First-principles data

| crystal | symmetry | theory | remark | logarithmic volume derivative of the magnetic moment | bulk modulus under hydrostatic loading [GPa] |
|---|---|---|---|---|---|
| ZnNiP2O7 | P-1 | r²SCAN+U | - | 0.07 | 104 |
| ScMn6Sn6 | P6/mmm | DFT (r2SCAN) | - | 0.99 | 64.1 |
| Y5Sn2Sb2 | Cmce | r²SCAN+rVV10 | - | 0.50 | 65.7 |
| YNiO3 | R-3c | r²SCAN+U | - | 1.30 | 189 |
| LaYGe2 | Amm2 | DFT (r2SCAN) | - | -0.55 | 74.3 |
| Tb2FeGa8 | P4/mmm | DFT (r2SCAN) | 4f moments left out | 1.61 | 79.9 |
| AgCr2S4 | Fd-3m | DFT (r2SCAN) | - | 0.65 | 86.8 |
| La2IrAl3 | P6_3/mmc | DFT (r2SCAN) | - | -10.4 | 77.0 |
| CrRu5Al4 | P4/mmm | DFT (r2SCAN) | - | 3.39 | 224 |
| Mn3Cr2Nb(PO4)6 | P1 | r²SCAN+U | - | 0.18 | 116 |
| ZrTaCr | Imma | DFT (r2SCAN) | - | 2.61 | 120 |
| CoCrN2 | I-42d | DFT (r2SCAN) | - | 1.13 | 193 |